First-principles data

Crystal & Space group & Case & Functional & Remark & Result \\
\hline
Ge$_{2}$SiN$_{4}$ & #6 & - & PBE & doubtful & orientationally averaged effective hole mass (harmonic average) 6.343 m0 \\
Al$_{2}$SrSe$_{4}$ & #66 & constrained to the SrGa$_{2}$Se$_{4}$ lattice & rSCAN & doubtful & orientationally averaged effective hole mass (harmonic average) 0.730 m0 \\
hexagonal perovskite rubidium nickel trichloride & - & -0.75% (0001) biaxial strain & PBE & doubtful & orientationally averaged effective hole mass (harmonic average) 1.671 m0 \\
HgZn5Se6 & Pm & +2% biaxial strain in the (001) plane & LDA & - & orientationally averaged effective hole mass (harmonic average) 0.174 m0; energy difference ΔE with respect to the unstrained lattice 7.069 meV atom⁻¹; half-trace of the in-plane stress tensor (compression negative) 2.432 GPa \\
ilmenite-type cadmium titanium oxide & - & - & rev-vdW-DF2 & doubtful & orientationally averaged effective hole mass (harmonic average) 1.449 m0 \\
GeS & - & sheet & LDA & doubtful: it relaxed to a cell whose proportions differ from the given one's by over 8% & orientationally averaged effective hole mass (harmonic average) 0.222 m0 \\
SiGeO$_{4}$ & #4 & - & PW91 & doubtful & orientationally averaged effective hole mass (harmonic average) 3.266 m0 \\
sinoite (disilicon dinitride oxide) & - & (001) in-plane biaxial strain of -2.4%, no out-of-plane cell relaxation & PBEsol+D3(BJ) & - & orientationally averaged effective hole mass (harmonic average) 1.690 m0; energy difference ΔE with respect to the unstrained lattice 11.08 meV atom⁻¹; half-trace of the in-plane stress tensor (compression negative) -6.207 GPa \\
SnMg$_{2}$GeO$_{6}$ & #146 & -1% uniaxial deformation along [11$\bar{2}$0] & revPBE+D3 & doubtful & orientationally averaged effective hole mass (harmonic average) 1.918 m0 \\
Al$_{2}$BN$_{3}$ & #186 & P = 8 GPa & r2SCAN & - & orientationally averaged effective hole mass (harmonic average) 0.864 m0 \\
monoclinic YLiO$_{2}$ & - & -3.6% uniaxial deformation along [010] & PBEsol & - & orientationally averaged effective hole mass (harmonic average) 1.525 m0; energy difference ΔE with respect to the unstrained lattice 7.066 meV atom⁻¹; uniaxial stress σ (positive in tension) -4.769 GPa \\
MoW$_{3}$Se$_{8}$ & #187 & (0001) in-plane biaxial strain of -3%, no out-of-plane cell relaxation & PBE+D3(BJ) & doubtful & orientationally averaged effective hole mass (harmonic average) 0.574 m0 \\
SnSi7Ge8 & Cm & +1.2% biaxial strain in the (100) plane & PBE & doubtful: the gap is so narrow that the bands may be inverted & orientationally averaged effective hole mass (harmonic average) 0.095 m0 \\
GaAlO3 & Cm & - & PBEsol & - & orientationally averaged effective hole mass (harmonic average) 3.735 m0 \\
HfZrSi2O8 & P2 & - & PBEsol+U & doubtful & orientationally averaged effective hole mass (harmonic average) 1.991 m0 \\
Ge$_{2}$SSe & #31 & - & r2SCAN & - & orientationally averaged effective hole mass (harmonic average) 0.297 m0 \\
AlBiO$_{3}$ & #160 & - & rSCAN & - & orientationally averaged effective hole mass (harmonic average) 2.156 m0 \\
AlScBN$_{3}$ & #156 & - & PBE & - & orientationally averaged effective hole mass (harmonic average) 1.296 m0 \\
PbCsBr$_{2}$I & #74 & ordered C2/m structure & PBEsol & - & orientationally averaged effective hole mass (harmonic average) 0.123 m0; ΔE vs. P4/mmm order 0.949 meV atom⁻¹ \\
GaInO3 & R3 & - & PBEsol & doubtful & orientationally averaged effective hole mass (harmonic average) 2.001 m0 \\
InTl$_{2}$I$_{3}$ & #65 & - & LAK & - & orientationally averaged effective hole mass (harmonic average) 0.401 m0 \\
GaBP$_{2}$ & #156 & -0.8% (0001) biaxial strain & GLLB-SC & - & orientationally averaged effective hole mass (harmonic average) 0.335 m0 \\
rock-salt BaS & Fm-3m & +1% biaxial strain in the (001) plane & PBE & - & orientationally averaged effective hole mass (harmonic average) 0.593 m0 \\
TiSnPb$_{2}$O$_{6}$ & #25 & - & PBE & - & orientationally averaged effective hole mass (harmonic average) 0.624 m0 \\